With DFT-LDA, we obtain for hexagonal Fe3GaSi2 (P6/mmm, no. 191) ((0001) biaxial strain, ε = -0.8%) a theoretical band gap of 0.0 eV.

Calculations on spinel CdAl2O4 (Fd-3m, no. 227) with DD-PBE0 yield a theoretical band gap of 5.6 eV.

Calculations on rhombohedral Nb3N2 (R-3c, no. 167) with HISS+SOC yield a theoretical band gap of 0.0 eV.

With DFT-LDA, we obtain for triclinic CF5NS2 (P-1, no. 2) a theoretical band gap of 3.0 eV.